| formula | space group | theory | Debye temperature from elastic constants [K] |
|---|---|---|---|
| ZrTiZn | I4mm, #107 | GGA-PBEsol | 325.4 |